The point defect V_Ga[0] (site 2 of 2) in defect chalcopyrite Ga2Te4Zn (35 atoms/cell) was studied in r2SCAN, where its cell spin magnetic moment equals 1 Bohr magnetons and its maximum local spin moment equals 0.263 Bohr magnetons.
Within PW91, the point defect Li_C in a sheet of C (1 of 32 replaced) (remark: doubtful: the moment doesn't fit the electron count, so bands are partly filled on this k-mesh) is found to have a cell spin magnetic moment of 2.556 Bohr magnetons and a maximum local spin moment of 0.246 Bohr magnetons.
The point defect Mn_Te[0] in Bi2MnSe2Te2 (R-3m) (28 atoms/cell) was studied in LDA, where its cell spin magnetic moment equals 23 Bohr magnetons and its maximum local spin moment equals 4.653 Bohr magnetons.
Within PBE, the point defect V_As[0] (next to 1 Al and 3 Ga) in AlAs3Ga2 (P3m1) (24 atoms/cell) (remark: doubtful) is found to have a cell spin magnetic moment of 0.270 Bohr magnetons and a maximum local spin moment of 0.025 Bohr magnetons.
The point defect V_Y[0] (site 1 of 2) in ordered YGaAl0.5In0.5N3 (P1) (36 atoms/cell) was studied in PBEsol, where its cell spin magnetic moment equals 3 Bohr magnetons and its maximum local spin moment equals 0.754 Bohr magnetons.
Within r2SCAN, the point defect V_Ge[0] in rutile GeO2 (24 atoms/cell) is found to have a cell spin magnetic moment of 4 Bohr magnetons and a maximum local spin moment of 0.498 Bohr magnetons.
The point defect V_I[0] in CsCl-type ITl (Pm-3m) (32 atoms/cell) was studied in r2SCAN (remark: doubtful), where its cell spin magnetic moment equals 0.462 Bohr magnetons and its maximum local spin moment equals 0.009 Bohr magnetons.
Within PBEsol, the point defect Br_i[0] in BrClH2Sr2 (P4mm) (24 atoms/cell) is found to have a cell spin magnetic moment of 1 Bohr magnetons.
The point defect H_i[0] in ordered Ge0.5Si0.5O2 (Pc) (24 atoms/cell) was studied in PBE+D3(BJ), where its cell spin magnetic moment equals 1 Bohr magnetons and its maximum local spin moment equals 0.737 Bohr magnetons.
Within PBEsol, the point defect P_O in K2NiO2 (I4/mmm) (doped at 1 in 10, biaxially strained by -1% in the (001) plane) is found to have a cell spin magnetic moment of 9.001 Bohr magnetons and a maximum local spin moment of 1.204 Bohr magnetons.
Within PBEsol+D3(BJ), the point defect O_N (site 1 of 8) in Ge2N4Si (Pm) (1 of 16 replaced) is found to have a cell spin magnetic moment of 0.940 Bohr magnetons and a maximum local spin moment of 0.176 Bohr magnetons.
Within PBE, Al substituting for Si in VSiC2 (P3m1) (1 in 9) (remark: doubtful) is found to have a cell spin magnetic moment of 5.162 Bohr magnetons.
The point defect Nb_Zr in polar orthorhombic O2Zr (1 of 8 replaced) was studied in PBEsol, where its cell spin magnetic moment equals 1 Bohr magnetons.
Within PBEsol, the point defect V_Zn[0] in ordered Mg0.5Zn0.5Se (R3m) (28 atoms/cell) (remark: doubtful: the moment doesn't fit the electron count, so bands are partly filled on this k-mesh) is found to have a cell spin magnetic moment of 1.821 Bohr magnetons and a maximum local spin moment of 0.185 Bohr magnetons.
Within PBE, the point defect V_Sn[0] in cubic BaO3Sn (40 atoms/cell) (remark: doubtful: the moment doesn't fit the electron count, so bands are partly filled on this k-mesh) is found to have a cell spin magnetic moment of 3.333 Bohr magnetons and a maximum local spin moment of 0.270 Bohr magnetons.
Within r2SCAN+D4, the point defect Al_i[0] in AlGa5Sb6 (P3m1) (36 atoms/cell) (remark: doubtful) is found to have a cell spin magnetic moment of 0.333 Bohr magnetons and a maximum local spin moment of 0.025 Bohr magnetons.
The point defect Sn_Ga in Ga2S2Te (I41md) (1 of 12 replaced) was studied in LDA, where its cell spin magnetic moment equals 0.985 Bohr magnetons and its maximum local spin moment equals 0.379 Bohr magnetons.
The point defect P_Si (next to 4 Si) in ordered Sn0.25Si0.75 (P-3m1) (1 of 24 replaced) was studied in PBEsol (remark: doubtful), where its cell spin magnetic moment equals 0.243 Bohr magnetons and its maximum local spin moment equals 0.015 Bohr magnetons.
Te substituting for As (site 2 of 3) in Al2PAs (Pm) (1 in 6) was studied in PBE (remark: doubtful), where its cell spin magnetic moment equals 0.261 Bohr magnetons and its maximum local spin moment equals 0.004 Bohr magnetons.
Within PBEsol, F substituting for O (site 2 of 3) in TiSi3O8 (Immm) (1 in 24) is found to have a cell spin magnetic moment of 1 Bohr magnetons and a maximum local spin moment of 0.283 Bohr magnetons.
Within PBE+U, the point defect V_O[0] (site 3 of 3) in AlMnO3 (P-1) (30 atoms/cell) is found to have a cell spin magnetic moment of 0.000 Bohr magnetons and a maximum local spin moment of 4.353 Bohr magnetons.
The point defect N_O in calcite-type BInO3 (doped with 4.17% nitrogen) was studied in r2SCAN, where its cell spin magnetic moment equals 1 Bohr magnetons.
Within HSE06, a neutral vanadium-on-molybdenum antisite in MoS2Te2V (P3m1) (24 atoms/cell) is found to have a cell spin magnetic moment of 4.721 Bohr magnetons and a maximum local spin moment of 1.049 Bohr magnetons.
The point defect N_O (next to 1 Ge and 2 Hf) in GeHfO4 (Cmmm) (doped with 12.5% nitrogen) was studied in LDA, where its cell spin magnetic moment equals 1 Bohr magnetons and its maximum local spin moment equals 0.782 Bohr magnetons.